First-principles data

amorphous In-Zn-O with In:Zn = 5:1, O atom (bonded to 4 In; 2.14 Å from the defect) at an O vacancy (charge +2; the missing O was bonded to 3 In; nearest metals In at 2.0 Å, In at 2.3 Å, In at 2.7 Å, In at 3.2 Å and In at 3.3 Å) | LAK on r2SCAN geometries (remark: such values missed their lab check; a learned potential made the glass) | ¹⁷O quadrupole coupling constant (C_Q) -3.29 MHz
amorphous In-Ga-Zn oxide (In:Ga:Zn = 4:2:3), O atom (bonded to 3 In and 1 Ga at 1.88 to 2.24 Å), defect-free, quenched sample 5 | r2SCAN with semicore states (remark: such values missed their lab check; a learned potential made the glass; the sign means little, as η is near 1) | ¹⁷O quadrupole coupling constant (C_Q) 0.87 MHz
amorphous oxide with a metal composition of In:Ga:Zn = 2:1:3, O atom (bonded to 2 In, 1 Ga and 1 Zn at 1.90 to 2.17 Å), undefected host, quenched structure no. 2 | r²SCAN (remark: such values missed their lab check; a learned potential made the glass) | ¹⁷O quadrupole coupling constant (C_Q) -1.44 MHz | quadrupolar asymmetry parameter η_Q 0.80
low-density a-InGaZnO4 model with ρ = 5.53 g·cm⁻³, O atom (bonded to 1 In, 1 Ga and 1 Zn; 3.93 Å from the defect) at an O vacancy holding one H (charge -1; as H on metal; the missing O was bonded to 1 In, 1 Ga and 2 Zn; nearest metals Zn at 1.9 Å, Ga at 1.9 Å, In at 2.3 Å, Zn at 2.4 Å and Ga at 3.5 Å) | HSE06 on r2SCAN geometries (remark: such values missed their lab check; a learned potential made the glass; it may ionize in a larger cell; metals trap two of the electrons, and in HSE06 such forms are almost never as stable as charge +1; the sign means little, as η is near 1) | ¹⁷O quadrupole coupling constant (C_Q) -3.87 MHz
Ga2O3 in the amorphous phase, O atom (bonded to 3 Ga; 3.97 Å from the defect) at an O vacancy holding two H (charge 0; as two H on metals; the missing O was bonded to 3 Ga; nearest metals Ga at 1.7 Å, Ga at 1.9 Å, Ga at 2.1 Å, Ga at 2.9 Å and Ga at 3.2 Å) | LAK on r2SCAN geometries (remark: such values missed their lab check; a learned potential made the glass) | ¹⁷O quadrupole coupling constant (C_Q) 5.68 MHz
amorphous In-Ga-Zn oxide (In:Ga:Zn = 1:1:2), O atom (bonded to 2 Ga and 1 Zn; 3.58 Å from the defect) at an O vacancy holding one H (charge +1; as H on metal; the missing O was bonded to 2 Ga and 1 Zn; nearest metals Ga at 1.8 Å, Ga at 2.1 Å, Ga at 3.2 Å, Zn at 3.4 Å and Zn at 3.4 Å) | HSE06 on r2SCAN geometries (remark: such values missed their lab check; a learned potential made the glass; includes a lasting rearrangement of the glass) | ¹⁷O quadrupole coupling constant (C_Q) 6.97 MHz
amorphous In-Zn-O with In:Zn = 2:1, O atom (bonded to 2 In and 2 Zn; to 1 In and 2 Zn without the defect; 3.30 Å from the defect) at an O vacancy holding two H (charge +2; as one H on metal and a hydroxyl; the missing O was bonded to 2 In and 2 Zn; nearest metals In at 2.0 Å, Zn at 2.1 Å, In at 2.7 Å, Zn at 3.3 Å and Zn at 3.4 Å) | LAK on r2SCAN geometries (remark: such values missed their lab check; a learned potential made the glass) | ¹⁷O quadrupole coupling constant (C_Q) 3.00 MHz
amorphous oxide with a metal composition of In:Ga:Zn = 2:2:1, O atom (bonded to 2 Ga and 1 Zn; 3.71 Å from the defect) at interstitial H (charge -1; as H on metal; nearest metals In at 1.8 Å, Ga at 2.7 Å, In at 2.9 Å, Ga at 3.3 Å and Ga at 3.7 Å) | LAK on r2SCAN geometries (remark: such values missed their lab check; a learned potential made the glass; usually not the lowest form at this charge; includes a lasting rearrangement of the glass) | ¹⁷O quadrupole coupling constant (C_Q) 5.06 MHz
amorphous In-Ga-Zn oxide (In:Ga:Zn = 1:3:2), O atom (bonded to 1 In and 3 Ga at 1.94 to 2.23 Å), defect-free, quenched sample 3 | r²SCAN (remark: such values missed their lab check; a learned potential made the glass; the sign means little, as η is near 1) | ¹⁷O quadrupole coupling constant (C_Q) -1.89 MHz | quadrupolar asymmetry parameter η_Q 0.93
amorphous In-Zn-O with In:Zn = 1:3, O atom (neighbours Zn at 1.89 Å (which has 4 O), Zn at 1.98 Å (5 O), In at 2.13 Å (6 O), In at 2.22 Å (4 O); 3.19 Å from the defect) at an O vacancy (charge 0; the missing O was bonded to 2 In and 2 Zn; nearest metals Zn at 1.5 Å, In at 1.9 Å, In at 2.4 Å, Zn at 2.6 Å and Zn at 3.0 Å) | HSE06 on r2SCAN geometries (remark: such values missed their lab check; a learned potential made the glass; it may ionize in a larger cell; includes a lasting rearrangement of the glass; the sign means little, as η is near 1) | ¹⁷O quadrupole coupling constant (C_Q) 2.46 MHz | quadrupolar asymmetry parameter η_Q 0.89
amorphous oxide with a metal composition of In:Ga:Zn = 5:1:3, O atom (bonded to 2 In and 2 Zn at 1.87 to 2.49 Å), undefected host, quenched structure no. 2 | r2SCAN with semicore states (remark: such values missed their lab check; a learned potential made the glass) | ¹⁷O quadrupole coupling constant (C_Q) -2.22 MHz
amorphous In-Zn-O with In:Zn = 1:1, O atom (bonded to 3 In; 2.88 Å from the defect) at interstitial H (charge -1; as H on metal; nearest metals Zn at 1.6 Å, In at 2.1 Å, In at 2.3 Å, Zn at 2.6 Å and Zn at 3.1 Å) | HSE06 on r2SCAN geometries (remark: such values missed their lab check; a learned potential made the glass; usually not the lowest form at this charge; includes a lasting rearrangement of the glass) | ¹⁷O quadrupole coupling constant (C_Q) 4.60 MHz
amorphous Ga-Zn-O with Ga:Zn = 2:1, O atom (bonded to 2 Ga and 1 Zn; 3.76 Å from the defect) at interstitial H (charge -1; as a hydroxyl; nearest metals Ga at 2.5 Å, Ga at 2.5 Å, Zn at 2.6 Å, Zn at 2.7 Å and Ga at 3.1 Å) | r²SCAN (remark: such values missed their lab check; a learned potential made the glass; metals trap two of the electrons, and in HSE06 such forms are almost never as stable as charge +1; includes a lasting rearrangement of the glass) | ¹⁷O quadrupole coupling constant (C_Q) -3.77 MHz | quadrupolar asymmetry parameter η_Q 0.77
amorphous oxide with a metal composition of In:Ga:Zn = 4:1:1, O atom (bonded to 3 In; 2.54 Å from the defect) at an O vacancy holding one H (charge -1; as H on metal; the missing O was bonded to 2 In and 2 Ga; nearest metals Ga at 1.8 Å, Ga at 2.2 Å, In at 2.3 Å, In at 2.3 Å and Ga at 3.4 Å) | HSE06 on r2SCAN geometries (remark: such values missed their lab check; a learned potential made the glass; the structure isn't a minimum in HSE06; it may ionize in a larger cell; metals trap two of the electrons, and in HSE06 such forms are almost never as stable as charge +1) | ¹⁷O quadrupole coupling constant (C_Q) 5.07 MHz
amorphous In-Ga-Zn oxide (In:Ga:Zn = 3:1:2), O atom (bonded to 2 In and 1 Ga; 3.13 Å from the defect) at an O vacancy (charge 0; the missing O was bonded to 3 In; nearest metals In at 1.8 Å, In at 1.8 Å, In at 2.1 Å, Ga at 3.6 Å and Zn at 3.7 Å) | r²SCAN (remark: such values missed their lab check; a learned potential made the glass) | ¹⁷O quadrupole coupling constant (C_Q) 5.17 MHz | quadrupolar asymmetry parameter η_Q 0.26
amorphous oxide with a metal composition of In:Ga:Zn = 3:1:1, O atom (bonded to 2 In and 2 Zn; 2.54 Å from the defect) at an O vacancy (charge 0; the missing O was bonded to 2 In and 1 Zn; nearest metals In at 2.0 Å, Zn at 2.1 Å, In at 2.6 Å, In at 2.7 Å and Ga at 3.4 Å) | r²SCAN (remark: such values missed their lab check; a learned potential made the glass; it may ionize in a larger cell) | ¹⁷O quadrupole coupling constant (C_Q) -1.42 MHz | quadrupolar asymmetry parameter η_Q 0.54
amorphous oxide with a metal composition of In:Ga:Zn = 2:1:2, O atom (bonded to 3 In; 3.11 Å from the defect) at an O vacancy (charge 0; the missing O was bonded to 3 In and 1 Ga; nearest metals Ga at 1.6 Å, In at 1.9 Å, In at 2.4 Å, In at 2.4 Å and Ga at 3.5 Å) | HSE06 on r2SCAN geometries (remark: such values missed their lab check; a learned potential made the glass) | ¹⁷O quadrupole coupling constant (C_Q) 6.51 MHz
amorphous oxide with a metal composition of In:Ga:Zn = 1:2:1, O atom (bonded to 1 In, 1 Ga and 1 Zn at 1.84 to 2.05 Å), undefected host, quenched structure no. 2 | r²SCAN (remark: such values missed their lab check; a learned potential made the glass) | ¹⁷O quadrupole coupling constant (C_Q) 5.61 MHz | quadrupolar asymmetry parameter η_Q 0.54
amorphous In-Ga-Zn oxide (In:Ga:Zn = 10:1:1), O atom (bonded to 4 In; 3.02 Å from the defect) at interstitial H (charge -1; as a hydroxyl; nearest metals In at 2.4 Å, In at 2.5 Å, In at 2.5 Å, In at 2.6 Å and In at 3.1 Å) | r²SCAN (remark: such values missed their lab check; a learned potential made the glass; it may ionize in a larger cell; metals trap two of the electrons, and in HSE06 such forms are almost never as stable as charge +1; includes a lasting rearrangement of the glass) | ¹⁷O quadrupole coupling constant (C_Q) -1.69 MHz | quadrupolar asymmetry parameter η_Q 0.64
amorphous In-Ga-O with In:Ga = 2:1, O atom (bonded to 2 In and 1 Ga; 3.92 Å from the defect) at interstitial H (charge +1; as a hydroxyl; nearest metals Ga at 2.5 Å, Ga at 2.6 Å, In at 2.7 Å, In at 2.8 Å and In at 2.9 Å) | HSE06 on r2SCAN geometries (remark: such values missed their lab check; a learned potential made the glass) | ¹⁷O quadrupole coupling constant (C_Q) 5.22 MHz
amorphous Ga-Zn oxide (Ga:Zn = 1:1), O atom (bonded to 2 Ga and 1 Zn at 1.82 to 2.04 Å), defect-free, quenched sample 1 | r2SCAN with semicore states (remark: such values missed their lab check; a learned potential made the glass) | ¹⁷O quadrupole coupling constant (C_Q) 5.73 MHz
amorphous Ga-Zn-O with Ga:Zn = 1:2, O atom (bonded to 4 Zn; 3.01 Å from the defect) at an O vacancy holding one H (charge -1; as H on metal; the missing O was bonded to 4 Zn; nearest metals Zn at 1.6 Å, Zn at 1.8 Å, Zn at 1.9 Å, Zn at 2.1 Å and Zn at 2.9 Å) | HSE06 on r2SCAN geometries (remark: such values missed their lab check; a learned potential made the glass; it may ionize in a larger cell; metals trap two of the electrons, and in HSE06 such forms are almost never as stable as charge +1) | ¹⁷O quadrupole coupling constant (C_Q) -2.57 MHz
amorphous oxide with a metal composition of In:Ga:Zn = 1:3:6, O atom (bonded to 2 Ga and 2 Zn; 3.34 Å from the defect) at an O vacancy holding one H (charge -1; as H on metal; the missing O was bonded to 1 Ga and 2 Zn; nearest metals Ga at 1.5 Å, Zn at 1.7 Å, Zn at 1.8 Å, Zn at 2.7 Å and Ga at 3.3 Å) | HSE06 on r2SCAN geometries (remark: such values missed their lab check; a learned potential made the glass; metals trap two of the electrons, and in HSE06 such forms are almost never as stable as charge +1) | ¹⁷O quadrupole coupling constant (C_Q) -3.26 MHz
amorphous In-Ga-Zn oxide (In:Ga:Zn = 1:4:1), O atom (bonded to 3 Ga; 3.25 Å from the defect) at an O vacancy holding one H (charge -1; as H on metal; the missing O was bonded to 1 In and 2 Ga; nearest metals Ga at 1.5 Å, In at 1.6 Å, Ga at 2.3 Å, Ga at 3.3 Å and Zn at 3.6 Å) | HSE06 on r2SCAN geometries (remark: such values missed their lab check; a learned potential made the glass; metals trap two of the electrons, and in HSE06 such forms are almost never as stable as charge +1) | ¹⁷O quadrupole coupling constant (C_Q) 4.42 MHz
amorphous In-Ga-Zn oxide (In:Ga:Zn = 5:1:6), O atom (bonded to 2 In and 1 Ga at 1.87 to 2.23 Å), defect-free, quenched sample 4 | r²SCAN (remark: such values missed their lab check; a learned potential made the glass) | ¹⁷O quadrupole coupling constant (C_Q) 5.07 MHz | quadrupolar asymmetry parameter η_Q 0.50
amorphous oxide with a metal composition of In:Ga:Zn = 1:1:4, O atom (bonded to 1 In, 1 Ga and 1 Zn; 3.04 Å from the defect) at an O vacancy (charge +2; the missing O was bonded to 1 In, 1 Ga and 1 Zn; nearest metals In at 2.2 Å, Zn at 2.3 Å, Ga at 2.8 Å, Zn at 3.1 Å and Zn at 3.4 Å) | LAK on r2SCAN geometries (remark: such values missed their lab check; a learned potential made the glass) | ¹⁷O quadrupole coupling constant (C_Q) 4.24 MHz
amorphous In-Ga-O with In:Ga = 1:1, O atom (bonded to 3 In and 1 Ga; 3.51 Å from the defect) at interstitial H (charge +1; as a hydroxyl; nearest metals Ga at 2.4 Å, In at 2.7 Å, Ga at 2.8 Å, In at 2.9 Å and In at 3.1 Å) | r²SCAN (remark: such values missed their lab check; a learned potential made the glass; includes a lasting rearrangement of the glass) | ¹⁷O quadrupole coupling constant (C_Q) 3.68 MHz | quadrupolar asymmetry parameter η_Q 0.26
amorphous oxide with a metal composition of In:Ga:Zn = 3:2:1, O atom (of a hydroxyl; neighbours Ga at 1.92 Å (which has 5 O), In at 2.26 Å (6 O), In at 2.54 Å (6 O); H at 1.028 Å; 1.03 Å from the defect) at interstitial H (charge -1; as a hydroxyl; nearest metals Ga at 2.3 Å, Zn at 2.5 Å, Ga at 2.6 Å, In at 2.8 Å and In at 2.8 Å) | r²SCAN (remark: such values missed their lab check; a learned potential made the glass; metals trap two of the electrons, and in HSE06 such forms are almost never as stable as charge +1; includes a lasting rearrangement of the glass) | ¹⁷O quadrupole coupling constant (C_Q) 4.27 MHz | quadrupolar asymmetry parameter η_Q 0.20
amorphous In-Ga oxide (In:Ga = 3:1), O atom (bonded to 3 In and 1 Ga; 3.18 Å from the defect) at an O vacancy (charge 0; the missing O was bonded to 3 In and 1 Ga; nearest metals Ga at 1.6 Å, In at 1.9 Å, In at 2.4 Å, In at 2.5 Å and In at 3.7 Å) | HSE06 on r2SCAN geometries (remark: such values missed their lab check; a learned potential made the glass; the sign means little, as η is near 1) | ¹⁷O quadrupole coupling constant (C_Q) 2.86 MHz